DFT results

* Pd₁₂GaSb₃ in P4/mmm, #123: r²SCAN mean Bader basin volume V_Bader of Pd 15.8 Å³, mean Bader basin volume V_Bader of Ga 12.4 Å³, mean Bader basin volume V_Bader of Sb 17.1 Å³